DFT results

r2SCAN+rVV10 predicts that Ba-substituted Pbca Hf0.5Zr0.5O2 (antipolar orthorhombic), Ba/(all cations) = 3.12%, compensating O vacancy site fraction = 1.56% (clamped to the polar phase's (111) plane at +1% biaxial strain, in its own lowest orientation, one quasi-random Zr16Hf15BaO63 cell) has an effective number of nearest neighbors of Ba of 7.4, an average bond length lav of Ba of 2.632 Å, an effective number of nearest neighbors of Hf of 6.7, an average bond length lav of Hf of 2.137 Å, an effective number of nearest neighbors of Zr of 6.6 and an average bond length lav of Zr of 2.154 Å. DD-r2SCAN predicts that Ag on Ga's site in CuAu-I ordered InGaAs2 [P-4m2] (net spin 1 μB at charge -1 and 0 μB at charge -2) (remark: such values missed their lab check) has a vertical optical transition energy for electron ionization at q = -2 of 0.20 eV, a vertical PL energy, valence band hole captured by the defect at q = -2 of 0.45 eV and a vertical absorption energy for exciting a valence band electron to the defect at charge -1 of 0.62 eV. HSE06 on r2SCAN geometries gives a Ga atom (bonded to 5 O; 3.42 Å from the defect) at interstitial H (charge +1; as a hydroxyl; nearest metals Zn at 2.4 Å, In at 2.6 Å, Zn at 2.8 Å, Ga at 3.2 Å and Ga at 3.4 Å) in a-InGaZnO (In:Ga:Zn = 3:2:1) (remark: such values missed their lab check; a learned potential made the glass) a ⁷¹Ga NMR quadrupolar coupling parameter C_Q of 21.3 MHz. HSE06 on r2SCAN geometries predicts that an O atom (bonded to 4 Ga; 3.78 Å from the defect) at interstitial H (charge -1; as a hydroxyl; nearest metals Ga at 2.6 Å, Ga at 2.6 Å, Ga at 2.8 Å, Ga at 3.4 Å and Zn at 3.4 Å) in a-InGaZnO (In:Ga:Zn = 2:3:1) (remark: such values missed their lab check; a learned potential made the glass; it may ionize in a larger cell; metals trap two of the electrons, and in HSE06 such forms are almost never as stable as charge +1; the sign means little, as η is near 1) has a ¹⁷O quadrupole coupling constant (C_Q) of -2.60 MHz.